Relaxed structures from a DFT study of Zr(NEtMe)4 adsorbed on hydroxylated wurtzite ZnO(0001), with 5.6 bridging OH per nm²

They can include metastable forms and reference structures, such as a clean host or a free molecule. Learned potentials proposed many of the starting structures, and made any amorphous part.

A slab (C12H48N4O72Zn64Zr), relaxed in r2SCAN+rVV10 with the first 72 atoms held:
201
Lattice="12.9027 0 0 -6.4513 11.174 0 0 0 36" pbc="T T F"
H -0.041 1.796 5
H 6.411 1.796 5
H -1.653 4.59 5
H 4.798 4.59 5
H -3.266 7.383 5
H 3.185 7.383 5
H -4.879 10.177 5
H 1.572 10.177 5
O -0.044 1.796 5.964
O 3.194 1.811 5.997
O 6.407 1.796 5.964
O 9.645 1.811 5.997
O -1.657 4.589 5.964
O 1.581 4.605 5.997
O 4.794 4.589 5.964
O 8.033 4.605 5.997
O -3.27 7.383 5.964
O -0.032 7.398 5.997
O 3.182 7.383 5.964
O 6.42 7.398 5.997
O -4.883 10.176 5.964
O -1.645 10.192 5.997
O 1.569 10.176 5.964
O 4.807 10.192 5.997
Zn 4.696 0.817 6.592
Zn 11.148 0.817 6.592
Zn 1.662 0.919 6.626
Zn 8.113 0.919 6.626
Zn 3.083 3.61 6.592
Zn 9.535 3.61 6.592
Zn 0.049 3.712 6.626
Zn 6.5 3.712 6.626
Zn 1.471 6.404 6.592
Zn 7.922 6.404 6.592
Zn -1.564 6.506 6.626
Zn 4.887 6.506 6.626
Zn -0.142 9.197 6.592
Zn 6.309 9.197 6.592
Zn -3.177 9.299 6.626
Zn 3.275 9.299 6.626
O 1.54 0.836 8.559
O 7.992 0.836 8.559
O 4.808 0.884 8.586
O 11.26 0.884 8.586
O -0.073 3.629 8.559
O 6.379 3.629 8.559
O 3.196 3.677 8.586
O 9.647 3.677 8.586
O -1.685 6.423 8.559
O 4.766 6.423 8.559
O 1.583 6.471 8.586
O 8.034 6.471 8.586
O -3.298 9.216 8.559
O 3.153 9.216 8.559
O -0.03 9.264 8.586
O 6.421 9.264 8.586
Zn 3.163 1.796 9.166
Zn 9.615 1.796 9.166
Zn 1.551 4.59 9.166
Zn 8.002 4.59 9.166
Zn -0.062 7.383 9.166
Zn 6.389 7.383 9.166
Zn -1.675 10.177 9.166
Zn 4.776 10.177 9.166
Zn -0.035 1.787 9.272
Zn 6.417 1.787 9.272
Zn -1.647 4.58 9.272
Zn 4.804 4.58 9.272
Zn -3.26 7.374 9.272
Zn 3.191 7.374 9.272
Zn -4.873 10.168 9.272
Zn 1.578 10.168 9.272
O 3.143 1.745 11.145
O 9.557 1.77 11.13
O 1.536 4.527 11.149
O 7.957 4.567 11.124
O -0.104 7.338 11.127
O 6.36 7.363 11.116
O -1.71 10.167 11.135
O 4.735 10.158 11.121
O -0.036 1.814 11.22
O 6.432 1.819 11.233
O -1.63 4.59 11.233
O 4.782 4.604 11.247
O -3.233 7.388 11.222
O 3.181 7.404 11.219
O -4.851 10.173 11.21
O 1.589 10.195 11.239
Zn 11.21 0.866 11.688
Zn 9.603 3.652 11.692
Zn 1.537 6.419 11.682
Zn 8.006 6.45 11.684
Zn -0.078 9.224 11.67
Zn 6.386 9.249 11.671
Zn 4.792 0.858 11.761
Zn 3.157 3.6 11.762
Zn 1.545 0.845 11.913
Zn 6.396 3.666 11.932
Zn 4.787 6.483 11.889
Zn -3.268 9.234 11.941
Zn 3.188 9.246 11.928
Zn 8.004 0.87 11.959
Zn -0.05 3.648 11.971
Zn -1.666 6.434 11.963
O 11.159 0.858 13.612
O 9.545 3.636 13.618
O 1.526 6.383 13.609
O 7.973 6.451 13.604
O -0.082 9.201 13.598
O 6.349 9.253 13.587
O 4.864 0.876 13.705
O 3.196 3.51 13.739
O 1.494 0.819 13.877
O 6.354 3.739 13.931
O 4.788 6.564 13.884
O -3.264 9.238 13.922
O 3.213 9.249 13.941
O 8.005 0.844 13.996
O -0.022 3.654 13.976
O -1.652 6.431 13.962
Zn 1.649 4.58 14.344
Zn 8.052 4.656 14.33
Zn -0.001 7.383 14.312
Zn 6.469 7.458 14.299
Zn 4.862 10.236 14.323
Zn 3.19 1.656 14.367
Zn 9.665 1.842 14.351
Zn 4.644 4.673 14.366
Zn 1.465 10.071 14.39
Zn -1.634 10.189 14.352
Zn -0.215 1.7 14.566
Zn 6.324 1.795 14.635
Zn -1.831 4.491 14.588
Zn -3.423 7.303 14.603
Zn 2.995 7.319 14.551
Zn -5.029 10.078 14.551
O 11.03 2.642 15.701
O 3.041 5.449 15.653
O 9.412 5.436 15.7
O 1.319 8.203 15.699
O 7.797 8.239 15.665
O 6.198 11.03 15.716
O -0.527 10.503 15.988
O 3.455 0.954 16.209
H -0.14 9.651 16.235
H 8.104 3.109 16.302
H 6.05 4.283 16.397
H 2.586 0.676 16.522
H 4.515 3.355 16.473
N 6.234 2.164 16.631
H 3.014 5.323 16.606
H 1.368 8.022 16.643
H 7.702 8.265 16.621
H 8.173 1.4 16.733
H 10.908 2.61 16.654
H 9.289 5.405 16.653
H -2.332 8.13 16.669
H 6.042 10.98 16.664
C 5.532 3.422 16.869
C 7.656 2.337 16.965
H 2.47 3.236 17.245
H 1.724 10.581 17.322
Zr 4.999 0.349 17.719
C -2.037 8.449 17.699
H -0.942 8.454 17.727
H 5.427 3.67 17.931
H -4.588 10.376 18.031
N -2.571 9.729 18.078
C 2.232 3.314 18.308
H -4.364 8.658 18.286
C 7.986 2.742 18.397
H 1.172 3.566 18.407
H -2.365 7.64 18.371
C 1.578 10.462 18.398
H 1.97 1.202 18.504
H 9.07 2.827 18.518
C -3.939 9.642 18.544
H 1.822 9.413 18.636
H 7.551 3.709 18.659
H 2.813 4.136 18.737
N 0.239 10.828 18.769
H 2.342 11.076 18.909
N 3.948 1.626 19.048
C 2.543 1.989 19.008
H 7.622 1.991 19.099
H 2.144 2.027 20.035
H 5.687 2.095 20.137
C 4.619 2.317 20.132
H 4.524 3.413 20.062
H -0.704 8.573 20.096
C -4.072 9.831 20.053
C -0.02 10.621 20.189
H -3.655 10.797 20.341
H -5.116 9.785 20.374
H -1.019 11.008 20.42
H 1.011 8.72 20.523
H -3.512 9.052 20.577
C 0.023 9.166 20.653
H 7.139 0.041 20.796
H 4.215 2.027 21.117
H -0.226 9.103 21.715

A slab (C12H48N4O72Zn64Zr), relaxed in r2SCAN+rVV10 with the first 72 atoms held:
201
Lattice="12.9027 0 0 -6.4513 11.174 0 0 0 36" pbc="T T F"
H -0.041 1.796 5
H 6.411 1.796 5
H -1.653 4.59 5
H 4.798 4.59 5
H -3.266 7.383 5
H 3.185 7.383 5
H -4.879 10.177 5
H 1.572 10.177 5
O -0.044 1.796 5.964
O 3.194 1.811 5.997
O 6.407 1.796 5.964
O 9.645 1.811 5.997
O -1.657 4.589 5.964
O 1.581 4.605 5.997
O 4.794 4.589 5.964
O 8.033 4.605 5.997
O -3.27 7.383 5.964
O -0.032 7.398 5.997
O 3.182 7.383 5.964
O 6.42 7.398 5.997
O -4.883 10.176 5.964
O -1.645 10.192 5.997
O 1.569 10.176 5.964
O 4.807 10.192 5.997
Zn 4.696 0.817 6.592
Zn 11.148 0.817 6.592
Zn 1.662 0.919 6.626
Zn 8.113 0.919 6.626
Zn 3.083 3.61 6.592
Zn 9.535 3.61 6.592
Zn 0.049 3.712 6.626
Zn 6.5 3.712 6.626
Zn 1.471 6.404 6.592
Zn 7.922 6.404 6.592
Zn -1.564 6.506 6.626
Zn 4.887 6.506 6.626
Zn -0.142 9.197 6.592
Zn 6.309 9.197 6.592
Zn -3.177 9.299 6.626
Zn 3.275 9.299 6.626
O 1.54 0.836 8.559
O 7.992 0.836 8.559
O 4.808 0.884 8.586
O 11.26 0.884 8.586
O -0.073 3.629 8.559
O 6.379 3.629 8.559
O 3.196 3.677 8.586
O 9.647 3.677 8.586
O -1.685 6.423 8.559
O 4.766 6.423 8.559
O 1.583 6.471 8.586
O 8.034 6.471 8.586
O -3.298 9.216 8.559
O 3.153 9.216 8.559
O -0.03 9.264 8.586
O 6.421 9.264 8.586
Zn 3.163 1.796 9.166
Zn 9.615 1.796 9.166
Zn 1.551 4.59 9.166
Zn 8.002 4.59 9.166
Zn -0.062 7.383 9.166
Zn 6.389 7.383 9.166
Zn -1.675 10.177 9.166
Zn 4.776 10.177 9.166
Zn -0.035 1.787 9.272
Zn 6.417 1.787 9.272
Zn -1.647 4.58 9.272
Zn 4.804 4.58 9.272
Zn -3.26 7.374 9.272
Zn 3.191 7.374 9.272
Zn -4.873 10.168 9.272
Zn 1.578 10.168 9.272
O 9.594 1.729 11.123
O 8.008 4.514 11.114
O 6.336 7.295 11.109
O -0.112 7.402 11.121
O 4.789 10.127 11.092
O 3.174 1.776 11.188
O -0.029 1.872 11.225
O -1.641 4.632 11.221
O 1.551 4.601 11.174
O 3.183 7.339 11.216
O -3.308 7.432 11.203
O -4.89 10.244 11.212
O -1.727 10.204 11.164
O 1.635 10.177 11.209
O 6.411 1.73 11.264
O 4.808 4.568 11.257
Zn 6.408 9.183 11.646
Zn 11.252 0.825 11.664
Zn 9.648 3.602 11.689
Zn 7.983 6.403 11.674
Zn -0.06 9.287 11.673
Zn 3.15 3.638 11.818
Zn 1.503 6.49 11.783
Zn 1.555 0.915 11.928
Zn 4.76 0.855 11.932
Zn 6.432 3.613 11.862
Zn -0.04 3.721 11.936
Zn -1.699 6.505 11.866
Zn 3.233 9.202 11.852
Zn -3.313 9.278 11.9
Zn 8.043 0.832 11.952
Zn 4.771 6.441 11.962
O 6.465 9.047 13.546
O 11.311 0.702 13.574
O 9.726 3.486 13.618
O 7.985 6.282 13.587
O 0.005 9.425 13.59
O 1.355 6.602 13.722
O 3.142 3.624 13.804
O 6.527 3.583 13.848
O -1.789 6.58 13.822
O 3.37 9.153 13.789
O 1.466 0.959 13.925
O -3.4 9.311 13.881
O 4.761 0.844 13.979
O 8.115 0.792 13.972
O -0.059 3.81 13.955
O 4.766 6.427 13.963
Zn 8.218 4.513 14.291
Zn 4.971 10.073 14.319
Zn 9.821 1.693 14.373
Zn -0.24 1.858 14.427
Zn 4.854 4.508 14.361
Zn -1.792 4.676 14.408
Zn 1.641 4.777 14.393
Zn 6.484 7.289 14.359
Zn -0.194 7.609 14.364
Zn 1.692 10.023 14.409
Zn -1.66 10.054 14.381
Zn -5.11 10.19 14.404
Zn -3.515 7.365 14.485
Zn 6.44 1.743 14.576
Zn 3.113 1.821 14.62
Zn 2.983 7.367 14.683
O 9.62 5.239 15.696
O 11.17 2.174 15.818
O 7.832 7.841 15.8
O 6.266 10.519 15.796
O 2.67 5.695 15.916
O -1.07 8.721 15.863
O 1.921 8.748 15.896
H 0.996 3.368 16.163
H -3.779 10.533 16.192
O 4.737 3.99 16.269
H 8.541 2.809 16.389
H 7.152 3.922 16.422
H 3.986 4.611 16.436
H -1.745 8.31 16.414
H 1.119 8.598 16.41
H 6.385 9.786 16.412
H 11.282 1.473 16.471
H 8.268 0.541 16.554
N 6.643 1.909 16.635
H 9.675 4.82 16.56
H 2.127 6.026 16.639
H 7.9 7.247 16.554
H -2.115 10.942 16.605
N 3.001 1.419 16.706
H 0.232 10.961 16.75
H 0.937 0.988 16.814
C 7.577 3.024 16.881
C -3.161 11.162 16.851
C 7.289 0.649 17.044
C 1.203 3.092 17.201
C 1.664 1.656 17.296
H 1.949 3.787 17.592
Zr 4.701 2.399 17.692
H 0.266 3.223 17.745
H -3.346 10.814 17.874
H 7.45 0.585 18.123
H 5.329 5.466 18.103
H 1.698 1.347 18.354
C 7.852 3.32 18.355
H 8.518 4.181 18.448
H -1.144 10.405 18.355
H 3.781 6.007 18.73
H 8.321 2.478 18.864
H 6.933 3.57 18.896
C 4.636 5.339 18.938
N 4.185 3.957 18.95
N 5.128 1.109 19.341
C -1.139 10.837 19.354
H 2.758 2.7 19.843
H 2.322 4.415 19.835
H -0.175 10.565 19.811
C 3.161 3.712 19.946
H -1.919 10.323 19.931
H 5.659 6.831 20.118
C 5.312 5.802 20.228
H 6.174 5.175 20.466
H 5.462 2.718 20.628
C 5.521 1.63 20.651
H 6.58 1.378 20.838
H 3.528 3.798 20.977
H 4.63 5.774 21.079
H 3.628 1.262 21.646
C 4.694 1.108 21.825
H 4.856 0.044 22.003
H 4.966 1.638 22.74

A slab (C12H48N4O72Zn64Zr), relaxed in r2SCAN+rVV10 with the first 72 atoms held:
201
Lattice="12.9027 0 0 -6.4513 11.174 0 0 0 36" pbc="T T F"
H -0.041 1.796 5
H 6.411 1.796 5
H -1.653 4.59 5
H 4.798 4.59 5
H -3.266 7.383 5
H 3.185 7.383 5
H -4.879 10.177 5
H 1.572 10.177 5
O -0.044 1.796 5.964
O 3.194 1.811 5.997
O 6.407 1.796 5.964
O 9.645 1.811 5.997
O -1.657 4.589 5.964
O 1.581 4.605 5.997
O 4.794 4.589 5.964
O 8.033 4.605 5.997
O -3.27 7.383 5.964
O -0.032 7.398 5.997
O 3.182 7.383 5.964
O 6.42 7.398 5.997
O -4.883 10.176 5.964
O -1.645 10.192 5.997
O 1.569 10.176 5.964
O 4.807 10.192 5.997
Zn 4.696 0.817 6.592
Zn 11.148 0.817 6.592
Zn 1.662 0.919 6.626
Zn 8.113 0.919 6.626
Zn 3.083 3.61 6.592
Zn 9.535 3.61 6.592
Zn 0.049 3.712 6.626
Zn 6.5 3.712 6.626
Zn 1.471 6.404 6.592
Zn 7.922 6.404 6.592
Zn -1.564 6.506 6.626
Zn 4.887 6.506 6.626
Zn -0.142 9.197 6.592
Zn 6.309 9.197 6.592
Zn -3.177 9.299 6.626
Zn 3.275 9.299 6.626
O 1.54 0.836 8.559
O 7.992 0.836 8.559
O 4.808 0.884 8.586
O 11.26 0.884 8.586
O -0.073 3.629 8.559
O 6.379 3.629 8.559
O 3.196 3.677 8.586
O 9.647 3.677 8.586
O -1.685 6.423 8.559
O 4.766 6.423 8.559
O 1.583 6.471 8.586
O 8.034 6.471 8.586
O -3.298 9.216 8.559
O 3.153 9.216 8.559
O -0.03 9.264 8.586
O 6.421 9.264 8.586
Zn 3.163 1.796 9.166
Zn 9.615 1.796 9.166
Zn 1.551 4.59 9.166
Zn 8.002 4.59 9.166
Zn -0.062 7.383 9.166
Zn 6.389 7.383 9.166
Zn -1.675 10.177 9.166
Zn 4.776 10.177 9.166
Zn -0.035 1.787 9.272
Zn 6.417 1.787 9.272
Zn -1.647 4.58 9.272
Zn 4.804 4.58 9.272
Zn -3.26 7.374 9.272
Zn 3.191 7.374 9.272
Zn -4.873 10.168 9.272
Zn 1.578 10.168 9.272
O 3.148 1.718 11.13
O 9.604 1.802 11.109
O 1.522 4.534 11.117
O 7.936 4.551 11.133
O 6.342 7.352 11.126
O 4.752 10.168 11.114
O 0.005 1.802 11.221
O 6.392 1.844 11.221
O -1.615 4.606 11.229
O 4.807 4.615 11.241
O -3.238 7.353 11.223
O -0.096 7.373 11.151
O 3.194 7.388 11.225
O -1.703 10.145 11.155
O -4.858 10.18 11.213
O 1.555 10.186 11.269
Zn 11.242 0.879 11.679
Zn 3.159 3.603 11.676
Zn 9.61 3.688 11.686
Zn 1.533 6.407 11.678
Zn 7.989 6.434 11.695
Zn 6.396 9.235 11.681
Zn 4.782 0.846 11.783
Zn 8.011 0.938 11.831
Zn -0.112 9.217 11.792
Zn 3.207 9.242 11.85
Zn 4.787 6.459 11.943
Zn -3.289 9.21 11.917
Zn 1.574 0.844 11.966
Zn -0.039 3.64 11.96
Zn 6.38 3.668 11.992
Zn -1.646 6.439 11.985
O 11.192 0.867 13.594
O 3.183 3.511 13.588
O 9.563 3.692 13.607
O 1.557 6.336 13.595
O 7.923 6.417 13.619
O 6.335 9.219 13.595
O 4.875 0.823 13.723
O 8.046 0.951 13.809
O -0.082 9.24 13.81
O -0.024 3.63 13.942
O -3.321 9.152 13.879
O 3.202 9.274 13.881
O 1.573 0.805 13.952
O 6.336 3.701 14.032
O -1.6 6.452 13.984
O 4.744 6.518 13.981
Zn 1.538 10.228 14.062
Zn 9.707 1.886 14.298
Zn 1.655 4.516 14.342
Zn 6.449 7.439 14.343
Zn 4.858 10.242 14.304
Zn 3.237 1.711 14.406
Zn 8.043 4.63 14.374
Zn 0.083 7.344 14.431
Zn 3.003 7.358 14.447
Zn -1.741 10.168 14.41
Zn 4.582 4.574 14.451
Zn -0.189 1.693 14.604
Zn -1.792 4.499 14.581
Zn -3.432 7.257 14.562
Zn -5.042 10.055 14.584
Zn 6.322 1.766 14.659
O 11.055 2.66 15.672
O 9.414 5.453 15.701
O 7.786 8.237 15.715
O 6.139 10.992 15.684
O 2.998 4.832 15.81
O 1.535 7.577 15.843
O 4.076 2.333 16.087
H 8.623 0.218 16.18
H 8.473 2.642 16.157
H 0.63 10.466 16.214
H 3.603 3.158 16.317
O -2.058 10.686 16.278
H 2.815 5.545 16.432
H 1.502 8.241 16.538
N 6.84 1.345 16.567
H 1.336 2.444 16.578
H 10.924 2.631 16.624
H 6.022 10.951 16.637
C 7.63 0.127 16.67
H 9.291 5.457 16.654
H 7.637 8.248 16.665
H -2.444 9.955 16.772
C 7.683 2.49 16.93
H 7.062 3.387 16.909
H 5.071 4.305 17.252
H 0.077 1.749 17.611
C 0.866 2.503 17.567
H -0.412 9.294 17.556
H 0.399 3.487 17.662
H 1.377 11.003 17.706
Zr 4.718 1.128 17.819
H -5.188 10.888 17.76
H 9.198 1.649 18.257
C 8.406 2.402 18.27
C 5.21 4.281 18.335
N 2.719 1.088 18.506
H 8.869 3.364 18.509
H 6.166 4.79 18.562
C -0.598 9.338 18.63
C -4.516 11.057 18.619
C 1.92 2.285 18.656
H 2.594 3.146 18.67
H -3.855 10.188 18.678
N 5.198 2.927 18.833
H 4.415 4.912 18.766
H -1.252 8.488 18.873
N -1.173 10.613 18.992
H 7.708 2.155 19.069
H 0.361 9.146 19.145
H -5.144 11.058 19.527
H 1.401 2.278 19.633
C 5.513 2.917 20.257
C -1.412 10.699 20.43
H 5.885 1.929 20.544
H 6.347 3.612 20.453
H -3.099 9.323 20.542
H 4.455 0.43 20.622
H 3.944 4.269 20.933
H 3.529 2.557 21.043
H -0.457 10.819 20.974
H -1.568 8.611 21.07
C -2.162 9.525 21.064
C 4.339 3.279 21.166
H -2.4 9.766 22.102
H 4.646 3.28 22.215

A slab (C12H48N4O72Zn64Zr), relaxed in r2SCAN+rVV10 with the first 72 atoms held:
201
Lattice="12.9027 0 0 -6.4513 11.174 0 0 0 36" pbc="T T F"
H -0.041 1.796 5
H 6.411 1.796 5
H -1.653 4.59 5
H 4.798 4.59 5
H -3.266 7.383 5
H 3.185 7.383 5
H -4.879 10.177 5
H 1.572 10.177 5
O -0.044 1.796 5.964
O 3.194 1.811 5.997
O 6.407 1.796 5.964
O 9.645 1.811 5.997
O -1.657 4.589 5.964
O 1.581 4.605 5.997
O 4.794 4.589 5.964
O 8.033 4.605 5.997
O -3.27 7.383 5.964
O -0.032 7.398 5.997
O 3.182 7.383 5.964
O 6.42 7.398 5.997
O -4.883 10.176 5.964
O -1.645 10.192 5.997
O 1.569 10.176 5.964
O 4.807 10.192 5.997
Zn 4.696 0.817 6.592
Zn 11.148 0.817 6.592
Zn 1.662 0.919 6.626
Zn 8.113 0.919 6.626
Zn 3.083 3.61 6.592
Zn 9.535 3.61 6.592
Zn 0.049 3.712 6.626
Zn 6.5 3.712 6.626
Zn 1.471 6.404 6.592
Zn 7.922 6.404 6.592
Zn -1.564 6.506 6.626
Zn 4.887 6.506 6.626
Zn -0.142 9.197 6.592
Zn 6.309 9.197 6.592
Zn -3.177 9.299 6.626
Zn 3.275 9.299 6.626
O 1.54 0.836 8.559
O 7.992 0.836 8.559
O 4.808 0.884 8.586
O 11.26 0.884 8.586
O -0.073 3.629 8.559
O 6.379 3.629 8.559
O 3.196 3.677 8.586
O 9.647 3.677 8.586
O -1.685 6.423 8.559
O 4.766 6.423 8.559
O 1.583 6.471 8.586
O 8.034 6.471 8.586
O -3.298 9.216 8.559
O 3.153 9.216 8.559
O -0.03 9.264 8.586
O 6.421 9.264 8.586
Zn 3.163 1.796 9.166
Zn 9.615 1.796 9.166
Zn 1.551 4.59 9.166
Zn 8.002 4.59 9.166
Zn -0.062 7.383 9.166
Zn 6.389 7.383 9.166
Zn -1.675 10.177 9.166
Zn 4.776 10.177 9.166
Zn -0.035 1.787 9.272
Zn 6.417 1.787 9.272
Zn -1.647 4.58 9.272
Zn 4.804 4.58 9.272
Zn -3.26 7.374 9.272
Zn 3.191 7.374 9.272
Zn -4.873 10.168 9.272
Zn 1.578 10.168 9.272
O 3.124 1.767 11.133
O 9.583 1.766 11.123
O 1.51 4.553 11.132
O 7.961 4.559 11.125
O -0.115 7.342 11.117
O 6.36 7.364 11.12
O -1.716 10.145 11.132
O 4.716 10.137 11.138
O -0.023 1.805 11.235
O 6.419 1.817 11.227
O -1.623 4.584 11.222
O 4.817 4.587 11.224
O -3.25 7.405 11.219
O 3.211 7.393 11.238
O -4.863 10.188 11.232
O 1.592 10.192 11.244
Zn 11.224 0.849 11.696
Zn 4.766 0.852 11.695
Zn 3.154 3.647 11.706
Zn 9.612 3.651 11.681
Zn 1.534 6.439 11.666
Zn 8.002 6.443 11.681
Zn -0.075 9.219 11.677
Zn 6.378 9.242 11.695
Zn 8.011 0.888 11.918
Zn -1.684 6.43 11.926
Zn 4.816 6.433 11.913
Zn 1.563 0.859 11.958
Zn -0.046 3.649 11.978
Zn 6.406 3.661 11.961
Zn -3.28 9.24 11.962
Zn 3.166 9.231 11.968
O 4.762 0.825 13.629
O 11.184 0.818 13.625
O 3.139 3.65 13.64
O 9.587 3.633 13.602
O 7.988 6.433 13.602
O 1.515 6.469 13.591
O -0.058 9.169 13.604
O 6.332 9.228 13.622
O 8.005 0.935 13.932
O -1.713 6.409 13.906
O 4.873 6.42 13.905
O 1.587 0.871 13.957
O -0.022 3.668 13.985
O 6.425 3.679 13.961
O -3.258 9.249 13.964
O 3.121 9.209 14.043
Zn 3.239 1.829 14.322
Zn 9.688 1.841 14.33
Zn 8.086 4.633 14.321
Zn 1.63 4.665 14.344
Zn -0.061 7.325 14.297
Zn 6.486 7.421 14.321
Zn -1.587 10.179 14.315
Zn 3.122 7.224 14.438
Zn 1.404 10.193 14.411
Zn 4.832 10.203 14.367
Zn -0.194 1.699 14.58
Zn 6.238 1.741 14.563
Zn -1.82 4.489 14.582
Zn 4.654 4.503 14.584
Zn -3.425 7.292 14.583
Zn -5.04 10.09 14.584
O 4.623 2.616 15.698
O 11.016 2.607 15.704
O 9.433 5.407 15.709
O 2.974 5.576 15.662
O 7.823 8.206 15.699
O -0.182 10.845 15.686
O 6.249 11.017 15.698
O 0.47 7.882 16.135
H 0.085 8.77 16.053
H 4.455 8.559 16.309
H 3.488 10.877 16.398
H 2.59 5.764 16.553
H -0.271 10.589 16.622
H 4.53 2.543 16.653
H 10.887 2.549 16.655
H 1.857 3.665 16.742
H 9.328 5.352 16.663
H 7.715 8.152 16.653
H 6.136 10.964 16.651
H 0.02 5.5 16.826
H -1.735 8.121 16.905
H 0.195 3.096 16.99
H -2.42 9.739 17.17
C 4.078 8.421 17.346
C 1.008 3.675 17.434
H 7.751 0.336 17.488
H 3.844 7.358 17.453
C 3.286 10.646 17.47
N 2.933 9.258 17.624
C 0.519 5.101 17.718
C -1.895 8.896 17.659
H 9.044 1.476 17.84
C 8.707 0.449 18
H 4.928 8.65 18.012
H 4.25 10.839 17.979
N 1.552 6.057 18.113
Zr 1.222 8.193 18.189
H 1.324 3.167 18.347
N -0.632 9.302 18.252
H -2.601 8.482 18.395
H -0.263 5.019 18.496
H 5.43 0.172 18.617
H 3.094 4.715 18.716
H 8.553 0.306 19.071
C 2.451 5.51 19.121
C -0.817 10.415 19.182
H 3.104 6.294 19.509
H 0.128 10.575 19.705
H -2.921 10.273 19.767
H 1.917 5.085 19.987
H -0.986 7.392 19.99
H 3.34 9.476 20.125
C -1.929 10.26 20.221
N 1.549 8.388 20.267
H 0.026 6.016 20.456
C -0.412 6.95 20.809
H -1.823 9.333 20.785
C 2.646 9.108 20.88
H -1.881 11.091 20.928
C 0.663 7.903 21.309
H 2.293 9.974 21.468
H -1.113 6.711 21.611
H 3.21 8.47 21.582
H 0.186 8.755 21.828
H 1.252 7.387 22.087

A slab (H16O72Zn64), relaxed in r2SCAN+rVV10 with the first 72 atoms held:
152
Lattice="12.9027 0 0 -6.4513 11.174 0 0 0 29" pbc="T T F"
H -0.041 1.796 5
H 6.411 1.796 5
H -1.653 4.59 5
H 4.798 4.59 5
H -3.266 7.383 5
H 3.185 7.383 5
H -4.879 10.177 5
H 1.572 10.177 5
O -0.044 1.796 5.964
O 3.194 1.811 5.997
O 6.407 1.796 5.964
O 9.645 1.811 5.997
O -1.657 4.589 5.964
O 1.581 4.605 5.997
O 4.794 4.589 5.964
O 8.033 4.605 5.997
O -3.27 7.383 5.964
O -0.032 7.398 5.997
O 3.182 7.383 5.964
O 6.42 7.398 5.997
O -4.883 10.176 5.964
O -1.645 10.192 5.997
O 1.569 10.176 5.964
O 4.807 10.192 5.997
Zn 4.696 0.817 6.592
Zn 11.148 0.817 6.592
Zn 1.662 0.919 6.626
Zn 8.113 0.919 6.626
Zn 3.083 3.61 6.592
Zn 9.535 3.61 6.592
Zn 0.049 3.712 6.626
Zn 6.5 3.712 6.626
Zn 1.471 6.404 6.592
Zn 7.922 6.404 6.592
Zn -1.564 6.506 6.626
Zn 4.887 6.506 6.626
Zn -0.142 9.197 6.592
Zn 6.309 9.197 6.592
Zn -3.177 9.299 6.626
Zn 3.275 9.299 6.626
O 1.54 0.836 8.559
O 7.992 0.836 8.559
O 4.808 0.884 8.586
O 11.26 0.884 8.586
O -0.073 3.629 8.559
O 6.379 3.629 8.559
O 3.196 3.677 8.586
O 9.647 3.677 8.586
O -1.685 6.423 8.559
O 4.766 6.423 8.559
O 1.583 6.471 8.586
O 8.034 6.471 8.586
O -3.298 9.216 8.559
O 3.153 9.216 8.559
O -0.03 9.264 8.586
O 6.421 9.264 8.586
Zn 3.163 1.796 9.166
Zn 9.615 1.796 9.166
Zn 1.551 4.59 9.166
Zn 8.002 4.59 9.166
Zn -0.062 7.383 9.166
Zn 6.389 7.383 9.166
Zn -1.675 10.177 9.166
Zn 4.776 10.177 9.166
Zn -0.035 1.787 9.272
Zn 6.417 1.787 9.272
Zn -1.647 4.58 9.272
Zn 4.804 4.58 9.272
Zn -3.26 7.374 9.272
Zn 3.191 7.374 9.272
Zn -4.873 10.168 9.272
Zn 1.578 10.168 9.272
O 3.128 1.762 11.126
O 9.59 1.787 11.111
O 7.938 4.554 11.136
O -0.098 7.373 11.148
O 6.361 7.375 11.124
O 4.744 10.14 11.13
O -1.713 10.152 11.123
O -0.048 1.842 11.2
O 6.437 1.816 11.239
O 1.545 4.548 11.157
O -1.625 4.61 11.23
O -3.241 7.374 11.22
O 3.192 7.409 11.227
O -4.847 10.166 11.198
O 1.578 10.158 11.231
O 4.798 4.596 11.274
Zn 4.769 0.843 11.694
Zn 11.227 0.853 11.67
Zn 9.611 3.667 11.677
Zn 1.541 6.442 11.693
Zn 7.999 6.447 11.686
Zn 6.403 9.255 11.733
Zn 3.154 3.602 11.772
Zn -0.099 9.25 11.771
Zn 1.52 0.841 11.859
Zn 8.049 0.842 11.873
Zn 4.795 6.491 11.901
Zn -0.048 3.662 11.966
Zn 6.396 3.65 11.96
Zn -1.659 6.452 11.965
Zn -3.269 9.23 11.954
Zn 3.183 9.254 11.966
O 11.191 0.85 13.585
O 4.798 0.913 13.623
O 9.561 3.661 13.602
O 1.538 6.414 13.632
O 7.945 6.404 13.61
O -0.169 9.29 13.711
O 6.432 9.283 13.654
O 1.418 0.866 13.786
O 3.19 3.493 13.759
O 8.123 0.842 13.854
O 4.813 6.548 13.906
O -3.253 9.182 13.897
O -0.023 3.687 13.971
O -1.635 6.445 13.97
O 3.206 9.279 13.971
O 6.356 3.638 14.084
Zn 3.114 1.603 14.305
Zn 9.715 1.855 14.29
Zn 1.655 4.598 14.326
Zn 0.005 7.443 14.308
Zn 6.499 7.485 14.323
Zn 4.892 10.235 14.327
Zn 6.418 1.641 14.377
Zn 8.06 4.628 14.351
Zn 4.643 4.651 14.381
Zn -0.214 1.714 14.539
Zn -3.43 7.299 14.545
Zn -1.722 10.299 14.509
Zn -1.816 4.513 14.571
Zn 3.024 7.342 14.558
Zn 1.42 10.097 14.574
Zn -4.923 10.164 14.711
O 6.381 0.019 15.719
O 3.179 0.08 15.719
O 11.029 2.651 15.683
O 3.094 5.389 15.677
O 9.415 5.41 15.709
O 1.395 8.197 15.704
O 7.839 8.185 15.731
O 6.183 11.061 15.73
H 10.909 2.59 16.634
H 3.045 5.311 16.634
H 6.329 0.072 16.676
H 3.252 0.206 16.669
H 9.31 5.386 16.663
H 1.291 8.13 16.656
H 7.744 8.071 16.68
H 6.029 11.052 16.678
